{"formula": "BiSnAg", "sg": "R3̄m", "case": "(112̄0) surface, 9.0 Å film", "xc": "r2SCAN+SOC", "remark": "doubtful: it includes the strain energy of another functional's geometry", "γ_surf [J/m^2]": 0.48}
{"formula": "Hg₃SeTe₂", "sg": "I4̄m2", "case": "(100) surface, 9.1 Å film", "xc": "HSE03", "computed lowest direct bandgap [eV]": 0.981}
{"formula": "RuTi₂Sr₃O₉", "sg": "P3̄m1", "case": "rubidium substitutional on strontium (RbSr) (site 2 of 2), 1 in 6", "xc": "GGA-PBEsol", "DOS within ~0.4 eV of EF [states/eV per atom]": 0.212, "spin polarization ratio near the Fermi energy [%]": -15.06, "net spin magnetic moment per cell [μ_B]": 4.965, "maximum atom-resolved spin moment [μ_B]": 1.382}
{"formula": "La₂STe₂", "sg": "Cmc2₁", "case": "(110) surface, 8.7 Å film", "xc": "vdW-DF3-opt1", "remark": "doubtful: it includes the strain energy of another functional's geometry", "γ_surf [J/m^2]": 0.79}
{"formula": "In₃Pd₂Sr₂", "sg": "C2/m", "case": "(001) surface, 20.9 Å film", "xc": "HSE", "computed band-gap energy [eV]": 0.00}
{"formula": "Co2P2O7", "sg": "C2/m", "case": "(110) surface, 5.0 Å film", "xc": "CHGNet 0.3.0 (machine-learned potential)", "remark": "doubtful: the cell's symmetry or starting geometry may have kept it from a lower structure", "γ_surf [J/m^2]": 0.25}
{"formula": "BaLaTi2O5", "sg": "P4/mmm", "xc": "r²SCAN", "unit-cell parameter a [Å]": 3.981, "cell parameter along the c axis [Å]": 7.669}
{"formula": "ordered Sc₀.₂₅In₀.₂₅Al₀.₅N", "sg": "Pmm2", "case": "neutral missing nitrogen atom (VN) (site 1 of 4), 32-atom cell", "xc": "GGA-PBEsol", "computed widest DOS gap near the Fermi level EF [eV]": 1.216, "computed electronic gap between occupied and empty levels [eV]": 0.000}
{"formula": "Al₃Ru₄Mo", "sg": "I4/mmm", "case": "(100) surface, 10.6 Å film", "xc": "HISS", "work function Φ [eV]": 4.84}
{"formula": "SnAg₂Ba₅", "sg": "Fmmm", "case": "lead substitutional on silver (PbAg), 1 in 8", "xc": "GGA-PBEsol", "substitution energy E_sub [eV]": -0.84}
{"formula": "Ti4AlSiN2", "sg": "P-6m2", "case": "neutral N-on-Si antisite, 32-atom cell, from the pure elements", "xc": "SevenNet-l3i5 (machine-learned potential)", "formation energy [eV]": 1.21}
{"formula": "Al₃CuNi₂", "sg": "P4/mmm", "case": "(110) surface, 6.1 Å film", "xc": "DFT-LDA", "DOS within ~0.2 eV of EF [states/eV per atom]": 0.433}